DFT results

| formula | symmetry | system | theory | remark | magnetic moment [μB per atom] |
|---|---|---|---|---|---|
| Mn-Rh-Ni-Al compound MnRhNiAl | Pmmm | - | DFT-HSE06 | doubtful: it relaxed to a cell whose proportions differ from the given one's by over 8% | 1.3 |
| Mn-Al compound MnAl₂ | P4/mmm | lattice fixed to that of MnGa₂ | optPBE-vdW | - | 0.4 |